Formula	Case	Method	Remark	Electric quadrupole coupling constant C_Q of the O-17 nucleus [MHz]
amorphous indium-gallium oxide (1:5 In:Ga)	O atom (bonded to 2 In and 1 Ga; to 1 In and 2 Ga without the defect; 2.95 Å from the defect) at an O vacancy (charge 0; the missing O was bonded to 1 In and 2 Ga; nearest metals Ga at 1.4 Å, In at 2.0 Å, Ga at 2.7 Å, Ga at 2.9 Å and Ga at 3.3 Å)	HSE06 on r²SCAN geometries	such values missed their lab check; a learned potential made the glass	3.93